DFT results

Compound & System & Method & Remark & Lower limit of log10 of the uptake rate on Ru(0001) over that on HfO2 (150 °C) & Lower limit of log10 of the uptake rate on Ru(0001) over that on HfO2 (250 °C) & Lower limit of log10 of the uptake rate on Ru(0001) over that on HfO2 (350 °C) & Upper limit of log10 of the uptake rate on Ru(0001) over that on HfO2 (150 °C) & Upper limit of log10 of the uptake rate on Ru(0001) over that on HfO2 (250 °C) & Upper limit of log10 of the uptake rate on Ru(0001) over that on HfO2 (350 °C) \\
\hline
clean Ru(0001) compared with amorphous HfO$_{2}$ with an OH density of 6.7 nm⁻² & initial uptake of (cyclopentadienyl)tris(dimethylamido)hafnium after the inhibitor bis(dimethylamino)dimethylsilane (100 Pa; a full layer wherever it stays), precursor supplied at 10 Pa & transition-state theory on r2SCAN+rVV10 (no better than guessing on published processes) & this method missed its lab check on sticking probabilities; first steps on ideal surfaces, not a film's selectivity; one patch of a glass that a learned potential made; the limits are for a further step that takes 1 s or no time; this approach missed its lab check on selectivity; uptake on HfO2 is rough; uptake on Ru(0001) may be too high & 11.1 & 9.0 & 7.6 & 13.6 & 11.0 & 9.3 \\